CuS2F in No. 20 | DFT-PBEsol | density ρ 3.995 g/cm^3 | mean nearest-neighbour distance 1.971 Å | unit-cell edge length b 7.374 Å | average S-site bond length (first coordination sphere) 1.942 Å
Ag2LiSbTe4 in No. 121 | DFT (r2SCAN) | density ρ 5.331 g/cm^3 | mean nearest-neighbour distance 2.777 Å | lattice constant a 6.511 Å | lattice constant c 12.56 Å | average Li-site bond length (4 nearest neighbors) 2.842 Å
In6S2Te7 in C2/m | DFT (r2SCAN) | density ρ 5.947 g/cm^3 | mean nearest-neighbour distance 2.773 Å | lattice constant a 20.41 Å | unit-cell edge length b 4.162 Å | lattice constant c 14.04 Å | lattice angle β of the conventional cell 129.6 deg
KNaUCl6 in No. 8 | DFT-PBEsol | density ρ 3.163 g/cm^3 | mean nearest-neighbour distance 2.667 Å | lattice constant a 12.49 Å | unit-cell edge length b 7.306 Å | lattice constant c 7.080 Å | lattice angle β of the conventional cell 123.6 deg